Simulation summary

r2SCAN meta-GGA predicts that crystalline TiN on amorphous Al2O3 (remark: a learned potential made the glass) has a work function Φ of the detached electrode of 2.748 eV and an unrelaxed W_ad of 1.330 J/m^2.
r2SCAN meta-GGA predicts that crystalline RuTa/amorphous ZrO₂ (remark: a learned potential made the glass) has a work function Φ of the detached electrode of 4.261 eV and an unrelaxed W_ad of 3.716 J/m^2.
r2SCAN meta-GGA gives crystalline OsPt/amorphous HfO₂ (remark: a learned potential made the glass) a work function Φ of the detached electrode of 5.511 eV and an unrelaxed W_ad of 1.693 J/m^2.
r2SCAN meta-GGA gives crystalline NiRu on amorphous HfO2 with 7 O/nm² between them (remark: a learned potential made the glass) a work function Φ of the detached electrode of 6.053 eV and an unrelaxed W_ad of 1.774 J/m^2.
r2SCAN meta-GGA predicts that crystalline AgHf/amorphous Al₂O₃, with 2 O/nm² at the interface (remark: a learned potential made the glass) has a work function Φ of the detached electrode of 3.985 eV and an unrelaxed W_ad of 2.489 J/m^2.
r2SCAN meta-GGA predicts that largely disordered BaNi/amorphous HfO₂, with 7 O/nm² at the interface (remark: a learned potential made the glass) has a work function Φ of the detached electrode of 2.401 eV.
r2SCAN meta-GGA predicts that largely disordered Mo₃Y/amorphous HfO₂, with 7 O/nm² at the interface (remark: a learned potential made the glass) has a work function Φ of the detached electrode of 3.510 eV.
r2SCAN meta-GGA gives largely disordered Ba3Pt on amorphous ZrO2 with 2 O/nm² between them (remark: a learned potential made the glass) a work function Φ of the detached electrode of 2.624 eV and an unrelaxed W_ad of 3.186 J/m^2.
r2SCAN meta-GGA gives crystalline Pt₃W/amorphous HfO₂ (remark: a learned potential made the glass) a work function Φ of the detached electrode of 5.240 eV and an unrelaxed W_ad of 2.748 J/m^2.
r2SCAN meta-GGA gives Ni3Hf on amorphous Al2O3 (remark: a learned potential made the glass) a work function Φ of the detached electrode of 3.988 eV and an unrelaxed W_ad of 2.159 J/m^2.
r2SCAN meta-GGA gives largely disordered Pt₃Lu/amorphous HfO₂ (remark: a learned potential made the glass) a work function Φ of the detached electrode of 3.603 eV and an unrelaxed W_ad of 3.698 J/m^2.
r2SCAN meta-GGA gives largely disordered HfIr/amorphous HfO₂, with 2 O/nm² at the interface (remark: a learned potential made the glass) a work function Φ of the detached electrode of 3.911 eV and an unrelaxed W_ad of 4.197 J/m^2.